First-principles data

When a zirconium dopant on a gallium site (Zr_Ga) in hexagonal GaN (1E20 defects/cc, defect charge +1, free-carrier scattering off) is calculated with HSE06 (partly with r²SCAN force constants) + T-matrix and Boltzmann transport (remark: the same calculation in r2SCAN missed its lab check on dopants that give free carriers; from a small supercell, whose images affect the defect strongly), the average phonon-defect scattering rate at 1 THz due to the mass difference only is 0.0042 ns⁻¹, the average phonon-defect scattering rate at 1.5 THz due to the mass difference only is 0.023 ns⁻¹, the average phonon-defect scattering rate at 2 THz due to the mass difference only is 0.081 ns⁻¹, the average phonon-defect scattering rate at 3 THz due to the mass difference only is 0.60 ns⁻¹, the average phonon-defect scattering rate at 4 THz due to the mass difference only is 4.4 ns⁻¹ and the average phonon-defect scattering rate at 6 THz due to the mass difference only is 8.7 ns⁻¹.